1. Sb2OTe2 (space group C2/m), sheet, 1 layer: HSE06 ionization potential (IP) 4.98 eV